First-principles data

Task: estimate the RPBE//rev-vdW-DF2 result for the reaction MoF2* → MoF* + F* on Mo(110).
Answer: reaction barrier measured from the adsorbed reactant 0.79 eV

Task: estimate the RPBE//r²SCAN+rVV10 result for the reaction GaCl* + 2 F* → Ga vacancy + GaF2Cl(g) at a top Ga atom (originally bonded to 5 F) on amorphous-state GaF3 (lateral cell area of 1.39 nm²) (remark: not checked against measurements; one site of one small amorphous model).
Answer: energy to desorb the etch product 1.62 eV

Q: What does PBEsol ΔSCF on r²SCAN geometries give for a W atom (bonded to 13 W at 2.59 to 3.26 Å; 1.4 Å into the electrode from the electrode's outer plane that the polarization points towards) in a stack of W(001)/Hf0.5Zr0.5O2/W(001) heterostructure with Hf0.5Zr0.5O2 in the orthorhombic phase (remark: atoms' shifts narrowly missed their lab check; one small model of the interface)?
A: The W 4f7/2 BE (vs. EF, calibrated to one measured line) is 30.93 eV, the W 4f binding energy shift relative to the average peak position in the electrode interior is -0.11 eV, the initial-state W 4f CLS (vs. electrode interior average) is -0.12 eV and the final-state (screening) contribution to the W 4f binding-energy shift, referenced to the electrode-interior average is 0.01 eV.

Task: estimate the optB88-vdW//r²SCAN+rVV10 result for the reaction Ru(tmm)(CO)3 → Ru(tmm)(CO)2* + CO (Ru(tmm)(CO)3 = tricarbonyl(trimethylenemethane)ruthenium) at a full inhibitor layer of (dimethylamino)trimethylsilane (bound by SiMe3(NMe2) + H* → SiC3H9* + C2H7N; 2.8 per nm²), less one molecule per cell, on Cu native-oxide surrogate, Cu2O(100) with 5.6 bridging OH per square nanometer (lateral cell area: 1.43 nm²) (remark: not checked against measurements).
Answer: ΔETS (vs. separated reactants) 1.08 eV, activation barrier relative to the adsorbed state 1.98 eV, transition-state destabilization by the inhibitor (positive if raised), inhibited minus uninhibited surface at their respective best sites 0.42 eV, reaction energy to the adsorbed products, relative to the separated reactants 0.84 eV and ΔE, separated reactants → separated products 0.80 eV

Task: estimate the ωB97M-V/SMD//B3LYP-D4 result for the splitting of the Zr–N bond of Zr(OH)3-NHZr(OH)3 (a molecular model of the oxidised surface of zirconium nitride) on reaction with HCl in water (pathway with the new ligand coordinating to the metal first, 3 additional explicit waters, preformed etchant complex at 1 mol/L) (remark: this method missed its lab check; no saddle was found, so a constrained structure stands in for it; includes the metal's uptake of water; the metal may hold too few waters; forms with a further bridge, which can be much lower, were left out).
Answer: ΔE(TS2, Zr–N cleavage) relative to separated reactants -180.8 kJ mol⁻¹

Q: What does RPBE//r²SCAN+rVV10 give for the etch step (*O)2SiF2 + MeOH(g) → (*O)SiF2(OCH3) + *OH (MeOH breaking the Si-O back bond; once the site has reacted with 1 HF) on α-cristobalite SiO2(101) at a single-silanol coverage of 4.9 groups/nm² (periodic slab with a lateral area of 1.63 nm²) (remark: not checked against measurements)?
A: The adsorption energy of the pre-reaction complex (negative if exothermic) is -0.39 eV, the reaction energy from separated reactants to product is 0.59 eV and the E(product) − E(separated reactants) at the best site found is 0.15 eV.

Q: What does RPBE give for a Si dangling bond back-bonded to three Si atoms near the Si2N2O/Si(001) interface (1.0 Å into the Si from interface 2, total charge 0, reaction: Si-H + H2O → Si-OH + H2) (remark: one path at one site in one model; the bonds that change differ from those named; not checked against measurements)?
A: The ETS − EIS is 1.06 eV, the activation energy for the reverse reaction, Ea,r is 1.07 eV and the reaction energy is 0.00 eV.

Q: What does r²SCAN+rVV10 give for the band of the Si-Cl stretch of Cl bonded to Si (mixed with the motion of the slab's own bonds; one mode per cell) at the reacting site after the step Si-H* + HfCl4 → Si-Cl* + HfHCl3 on Si(100)-(2×1), with one H on each dimer atom (1.2 nm² cell) (remark: not checked against measurements; this method's intensities are noisy on Si and Ge, and weak ones by twofold or more; the product may have lower forms)?
A: The infrared intensity per cell for polarization perpendicular to the surface is 26 km/mol.

Task: estimate the r²SCAN on r²SCAN+rVV10 geometries result for the reaction Si-O + NH3 → Si-NH2 + H-O of one molecule with one Si-O bond in porous organosilica glass (SiCOH) with Me/Si = 2/3 (simulation cell: Si27C18O45H54) (scission of one 1.64 Å bond chosen for its low-lying transition state, with 3 O and 1 C around the attacked silicon and 2 Si subtending 131° at the leaving oxygen) (remark: not checked against measurements; the glass is a bond-switching model).
Answer: insertion energy of the intact molecule from the gas phase to a site beside the bond in the empty glass -0.19 eV

Q: What does PBEsol on HSE06 geometries give for N on O's site next to interstitial F in monoclinic HfO2 in P21/c (charge -1, spin 1/2, on the O site with 3 Hf at a mean 2.08 Å, about C1 symmetry, nucleus: Hf with 6 O at 2.04 to 2.27 Å and 1 N at 2.15 Å, 2.15 Å from the atom with the most spin) (remark: this charge is never the stable one)?
A: The spin density integrated over the atom's Voronoi cell is -0.004 electrons.

Q: What does r2SCAN give for an In atom (bonded to 5 O; 3.14 Å from the defect) at an O vacancy holding two H (charge +2; as one H on metal and a hydroxyl; the missing O was bonded to 3 In and 1 Zn; nearest metals In at 2.1 Å, In at 2.1 Å, In at 2.6 Å, Zn at 2.7 Å and In at 3.6 Å) in amorphous In-Ga-Zn oxide (In:Ga:Zn = 5:1:3) (remark: such values missed their lab check, which had only other elements; a learned potential made the glass; includes a lasting rearrangement of the glass)?
A: The nuclear quadrupole interaction constant C_Q(¹¹⁵In) is -205 MHz and the quadrupolar asymmetry is 0.65.

Task: estimate the r²SCAN+rVV10//rev-vdW-DF2 result for the reaction NH2* → NH* + H* on Co/Si-terminated CoSi(100) (remark: not checked against measurements; the energy of spin polarization is rev-vdW-DF2's; the slab's lower magnetic state isn't used).
Answer: ΔrE for separately adsorbed species 0.67 eV

Task: estimate the HSE06 on r²SCAN+rVV10 geometries result for tetragonal (P42/nmc) ZrO2 with Ce on 12.5% of the cation sites (clamped to the polar phase's (111) plane at -2% biaxial strain, in its own lowest orientation, one quasi-random Zr28Ce4O64 cell) (remark: not checked against measurements).
Answer: theoretical band gap (counting any defect levels) 4.18 eV

Q: What does PBEsol give for a Pd substitutional on Ni (Pd_Ni) in MnP-type NiSi in No. 62 (remark: not checked against measurements)?
A: The formation energy relative to the unstrained crystal at -1.5% hydrostatic volume strain is 106 meV, the formation energy relative to the unstrained crystal at +1.5% hydrostatic volume strain is -101 meV, the change in defect formation energy at -2% biaxial strain in the (001) plane is 140 meV, the change in defect formation energy at +2% biaxial strain in the (001) plane is -124 meV, the change in defect formation energy at -1% strain under uniaxial stress along [100] is 30 meV and the change in defect formation energy at +1% strain under uniaxial stress along [100] is -29 meV.

Q: What does LAK ΔSCF on r²SCAN geometries give for an In atom (neighbours O at 2.11, 2.16, 2.20, 2.27 and 2.36 Å; H at 1.96 Å; nearest metal Zn at 3.38 Å; 1.96 Å from the defect) at an O vacancy holding two H (charge +2; as one H on metal and a hydroxyl; the missing O was bonded to 4 In; nearest metals In at 2.0 Å, In at 2.1 Å, In at 2.4 Å, In at 2.6 Å and In at 3.5 Å) in amorphous In-Zn oxide (In:Zn = 1:1) (remark: not checked against measurements; a learned potential made the glass; without the cell's charged background, about 0.2 eV higher per unit of positive charge)?
A: The In 3d binding energy relative to the average for indium in the defect-free film is 0.01 eV.

Task: estimate the collision-limit rate theory on CCSD(T)//ωB97X-D3(BJ) result for the gas-phase formation of NbClI4 and AlCl2I from NbI5 and AlCl3 via ligand exchange (remark: not checked against measurements; no saddle was found, and the real rate may be far lower).
Answer: log10 of an upper bound on the high-pressure-limit rate coefficient in cm³ molecule⁻¹ s⁻¹ at 100 °C -10.3, log10 of an upper bound on the high-pressure-limit rate coefficient in cm³ molecule⁻¹ s⁻¹ at 200 °C -10.0, log10 of an upper bound on the high-pressure-limit rate coefficient in cm³ molecule⁻¹ s⁻¹ at 300 °C -9.9 and log10 of an upper bound on the high-pressure-limit rate coefficient in cm³ molecule⁻¹ s⁻¹ at 400 °C -9.8

Task: estimate the HISS result for an interfacial Si dangling bond with two Si and one Ge neighbours at HfO2/SiO2 on Si0.75Ge0.25(001) coherently strained to Si (0.4 Å into the Si0.75Ge0.25 from interface 1, the upper (001) face of Si0.75Ge0.25 against SiO2, total charge +1, reaction: Si-H + H on an anion → bare Si + H2) (remark: one path at one site in one model; the same calculation in HSE06 missed its lab check).
Answer: activation energy for the reverse reaction, Ea,r 0.88 eV

Q: What does DD-r²SCAN give for As on O's site in alpha-Al2O3 in R-3c (in its lowest form at each charge) (remark: not checked against measurements)?
A: The min eig(Pij), elastic dipole tensor, q = -1, EF − E_VBM = 0 (positive for expansion) is 25.2 eV, the second-largest principal value of the elastic dipole tensor Pij at q = -1 with the Fermi level at the valence band edge (positive sign for expansion) is 40.6 eV and the elastic dipole tensor, max. principal value (q = -1, EF at VBM, > 0 for expansion) is 50.3 eV.

Q: What does r²SCAN+rVV10 + harmonic transition-state theory on rescaled r²SCAN geometries and vibrations give for diffusion of interstitial Ar in TiN in No. 225 (resting state: Ar_N + kicked-out N) (remark: not checked against measurements; the small cell strains the interstitial, raising its energy; the small cell strains the saddle, raising its energy; most of the impurity would be trapped at vacancies, so a measured diffusivity would be lower)?
A: The log₁₀ D (D in m²/s) at 100 °C is -29.0, the log₁₀ D (D in m²/s) at 400 °C is -19.6, the log₁₀ D (D in m²/s) at 800 °C is -15.2, the activation energy for diffusion from the Arrhenius slope at 400 °C is 1.56 eV and the log₁₀[D₀/(m² s⁻¹)] at 400 °C is -7.9.

Q: What does r²SCAN + T-matrix and Boltzmann transport give for Zr on Si's site in 4H-SiC in P63mc (4H polytype, quasi-cubic (k) Si site, neutral, 1e20 defects/cm³, averaged over directions) (remark: this method missed its lab check)?
A: The lattice thermal conductivity at 300 K with defect scattering from the mass difference only is 198 W/(m K) and the κ_lat at 300 K with the defect modeled as a pure force-constant perturbation is 232 W/(m K).

Q: What does r2SCAN give for an O atom (bonded to 3 In; 2.92 Å from the defect) at interstitial H (charge +1; as a hydroxyl; nearest metals Ga at 2.5 Å, In at 2.7 Å, In at 2.8 Å, Ga at 3.1 Å and In at 3.1 Å) in glassy InGaZnO4 (remark: such values missed their lab check; a learned potential made the glass)?
A: The nuclear quadrupole coupling constant C_Q of ¹⁷O is 5.46 MHz and the quadrupolar asymmetry is 0.78.

Task: estimate the scalar-relativistic r²SCAN result for a pair of neutral Be and Zr atoms in vacuum (lowest electronic state found, unrestricted calculation).
Answer: S² expectation value at an internuclear distance of 1.4 Å 0.00, S² expectation value at an internuclear distance of 1.5 Å 0.00, S² expectation value at an internuclear distance of 1.6 Å 0.00, S² expectation value at an internuclear distance of 1.8 Å 6.27, S² expectation value at an internuclear distance of 2 Å 6.28 and S² expectation value at an internuclear distance of 2.2 Å 6.24

Task: estimate the r2SCAN result for near-interface oxygen vacancy in a-Al2O3/a-InGa3Zn2O8 (layer: amorphous InGa3Zn2O8, distance from interface 1: 0.3 Å, bonded atoms: 1 Al + 1 Ga + 1 Zn, Fermi level: VBM of a-InGa3Zn2O8, reference: O2 molecules) (remark: one site in one model; not converged with the cell's size; not checked against measurements).
Answer: ΔEf, charge state +1 2.21 eV

Q: What does r²SCAN+rVV10 give for a free-standing (100) slab of polar orthorhombic (Pca21) Hf0.5Zr0.5O2 with 4 cation layers ([001] polar axis, Hf and Zr on alternating atomic planes, pristine surfaces) (remark: not checked against measurements)?
A: The polymorph energy of the bulk from which the slab was cut, measured from the monoclinic (P21/c) bulk is 38.7 meV per cation.

Q: What does scalar-relativistic LDA give for a pair of neutral Ne and Ir atoms in vacuum (lowest state found, E(AB) − E(A) − E(B)) (remark: not checked against measurements; lacks spin-orbit coupling, which matters here)?
A: The pair potential V(r) at r = 1.5 Å is 6.783 eV, the pair potential V(r) at r = 1.6 Å is 3.986 eV, the pair potential V(r) at r = 1.8 Å is 1.523 eV, the pair potential V(r) at r = 2 Å is 0.736 eV, the pair potential V(r) at r = 2.2 Å is 0.227 eV and the pair potential V(r) at r = 2.4 Å is 0.032 eV.

Task: estimate the scalar-relativistic ωB97M-V result for a pair of neutral He and Y atoms in vacuum (lowest electronic state found, head-on collision, vs. center-of-mass energy) (remark: not checked against measurements).
Answer: minimum internuclear distance at a collision energy of 1 eV 1.827 Å, minimum internuclear distance at a collision energy of 3 eV 1.524 Å, minimum internuclear distance at a collision energy of 10 eV 1.220 Å, minimum internuclear distance at a collision energy of 30 eV 0.933 Å, minimum internuclear distance at a collision energy of 100 eV 0.645 Å and minimum internuclear distance at a collision energy of 300 eV 0.4392 Å

Task: estimate the B2GP-PLYP-D3(BJ)//ωB97X-D3(BJ) result for the reaction In(OH2)(g) + e⁻ → In⁻(g) + H2O⁺(g) + e⁻ (remark: not checked against measurements; an atom's spin-orbit lowering may be too small).
Answer: thermochemical threshold at 0 K 12.37 eV

Q: What does LDA give for Be-substituted Zn0.67Mg0.33O in the zinc blende structure, with a Be cation site fraction of 16.7% (zero external stress, random alloy modelled by one Zn24Mg16Be8O48 SQS) (remark: not checked against measurements)?
A: The energy relative to the wurtzite-type (B4) structure is 21.3 meV per formula unit.

Q: What does r²SCAN+rVV10 give for anatase TiO2 with 6 Ti replaced by Ge in a supercell of 8 formula units (one special quasirandom structure, stress-free, space group C2/m) (remark: not checked against measurements)?
A: The average length of the bonds to titanium is 1.936 Å, the smallest nearest-neighbor distance around Ti is 1.914 Å, the effective number of neighbours coordinating titanium is 6, the maximum Ti displacement from the ideal position is 0.02 Å, the average length of the bonds to germanium is 1.890 Å and the smallest nearest-neighbor distance around Ge is 1.872 Å.

Task: estimate the ωB97M-V/SMD//B3LYP-D4 with 12 explicit outer waters and a learned potential's vibrations result for the aqueous conversion of [Cu(C7H5O2)(H2O)] (linear, singlet, ligand bound by 1 carboxyl O) to [Cu(C7H5O2)(H2O)3] (tetrahedral, singlet, ligand bound by 1 carboxyl O) (balanced by liquid water; ligand, in any protonation state: benzoate) (remark: not checked against measurements; unsure by about 10 kJ/mol).
Answer: ΔG°(25 °C) 4.0 kJ mol⁻¹

Q: What does a collision-limit estimate on r²SCAN-D4//PBE0-D3(BJ) give for the gas-phase reaction SiH2(NCMe) → SiH2 + MeCN (NCMe: acetonitrile) (remark: not checked against measurements)?
A: The common logarithm of an upper bound on the high-pressure-limit rate constant in s⁻¹ at 200 °C is 4.0, the common logarithm of an upper bound on the high-pressure-limit rate constant in s⁻¹ at 300 °C is 6.2 and the common logarithm of an upper bound on the high-pressure-limit rate constant in s⁻¹ at 400 °C is 7.7.

Task: estimate the optB88-vdW//rev-vdW-DF2 result for the splitting of surface-bound Mo(NH2)Cl4 into surface-bound Mo(NH2)Cl3 and one chlorine adatom on the (001) face of beta-Mo2N terminated by molybdenum and nitrogen (remark: this method puts whole depositions too far uphill).
Answer: ΔrE for separately adsorbed species -0.70 eV